[ωB97M-V//PBE0-D3(BJ)] the gas-phase reaction Cr(CO)5(PEt3) → Cr(CO)4(PEt3) + CO (remark: this method missed its lab check): bond dissociation enthalpy at 298 K = 169.4 kJ/mol, Gibbs energy of reaction at 298 K and 1 bar = 117 kJ/mol, Gibbs energy of reaction at 500 K and 1 bar = 82 kJ/mol, Gibbs energy of reaction at 700 K and 1 bar = 48 kJ/mol
[ωB97M-V//PBE0-D3(BJ)] gas-phase reaction Ga(tBu)3 → Ga(tBu)2 + tBu (remark: not checked against measurements): bond dissociation enthalpy at 298 K = 251.2 kJ/mol, Gibbs energy of reaction at 298 K and 1 bar = 185 kJ/mol, Gibbs energy of reaction at 500 K and 1 bar = 140 kJ/mol, Gibbs energy of reaction at 700 K and 1 bar = 95 kJ/mol
[ωB97M(2)//PBE0-D3(BJ)] gas-phase reaction AlMe3(C2H4) → AlMe3 + C2H4 (remark: this method missed its lab check; a ligand is only loosely held): bond dissociation enthalpy at 298 K = 29.6 kJ/mol
[r2SCAN-D4//PBE0-D3(BJ)] gas-phase reaction PH2(iBu) → PH2 + iBu: bond dissociation enthalpy at 298 K = 265.4 kJ/mol
[r2SCAN-D4//PBE0-D3(BJ)] gas-phase reaction RhH(PF3)4 → RhH(PF3)3 + PF3 (remark: not checked against measurements): bond dissociation enthalpy at 298 K = 142.6 kJ/mol
[CCSD(T)//PBE0-D3(BJ)] gas-phase reaction Nb(SiH3)Cl4 → NbCl4 + SiH3 (remark: not checked against measurements): bond dissociation enthalpy at 298 K = 144.4 kJ/mol
[PBE0-D3(BJ)] gas-phase reaction HfPh(NMe2)3 → Hf(NMe2)3 + Ph (remark: not checked against measurements): bond dissociation enthalpy at 298 K = 367.5 kJ/mol, reaction entropy at 298 K and 1 bar = 177 J/(mol K)
[ωB97M(2)//PBE0-D3(BJ)] the gas-phase reaction AlCl2(O2CH) → AlCl2 + O2CH (remark: not checked against measurements): bond dissociation enthalpy at 298 K = 569.7 kJ/mol